Computed values

formula	space group	system	theory	remark	conduction band minimum below the vacuum level [eV]
Cd4S3Te	R3m	(11-20) surface, 10.6 Å film	HISS+SOC	-	3.89
BaPdSbO6	P312	(11-20) surface, 10.5 Å film	HSE06 hybrid DFT	-	6.97
tetragonal BaPbCl4(101)	P4/mmm	film thickness 4.1 Å	v2-sregTM	-	3.70
tetragonal Ga3Al2As2Sb3(100)	I-4m2	film thickness 4.2 Å	r2SCAN meta-GGA	doubtful: the cells may differ in a second way, such as a distortion that only some of them made, so their differences needn't come from the stated change	3.93
Be2HgZnSe4	Cm	(010) surface, 7.7 Å film	HISS+SOC	-	3.47
trigonal SrCoSeO6(11-20)	P312	film thickness 4.9 Å	DFT (PBEsol)	-	5.55
RhAsTe	Pca21	(010) surface, 12.3 Å film	HSE06 hybrid DFT	-	4.43
orthorhombic ordered GaSe0.5S0.5	Imm2	2D sheet, 2 ML	r2SCAN meta-GGA	-	3.67
orthorhombic BaSrCdPBi(110)	Cmc21	film thickness 13.3 Å	DFT (PBEsol)	-	2.27
TlCdSb	-	(010)-cut slab, t ≈ 10 Å, outermost Tl atoms replaced with Na	DFT (PBEsol)	-	3.42
monoclinic CsAuSe2S(001)	C2/c	film thickness 14.1 Å	MS0	-	3.02
tetragonal BaInAlTe4(101)	P4/nbm	film thickness 8.1 Å	r2SCAN meta-GGA	-	3.83
Cs2AgIrCl6	Fm-3m	(110) surface, 7.1 Å film	DFT (PBEsol)	-	4.84
PbZrF6	-	(110)-cut slab, t ≈ 9 Å, outermost F atoms replaced with Cl	DFT (PBEsol)	-	3.62
β-Ca3N2(10-10)	-	film thickness 7.1 Å	PBEsol+D3(BJ)	-	2.11
PtSSe	P-3m1	sheet, 4 layers	DFT-LDA	-	5.46
orthorhombic ordered Sn0.25Si0.25Ge0.5(110)	Imm2	11.8 Å thick hydrogen-passivated film	TASK	-	3.01
Bi2O2BrI	-	sheet	r2SCAN meta-GGA	doubtful	4.88
orthorhombic Ag2TlAsS4(010)	I222	film thickness 10.1 Å	HISS	-	3.78
CaZnPH	P63mc	(11-20) surface, 7.9 Å film	BLYP	-	2.09
monoclinic Bi2Sb4SeTe8	Cm	2D sheet, 1 monolayer	r2SCAN+D3(BJ)	doubtful	4.21
rhombohedral InAl3BAs5(11-20)	R3m	film thickness 7.9 Å	DFT-LDA	-	4.38
tetragonal In2PbF4	I4/mmm	2D sheet, 4 ML	DFT-LDA	-	3.94
rhombohedral RbNbCl6(11-20)	R-3m	film thickness 4.8 Å	HSE06 hybrid DFT	-	4.74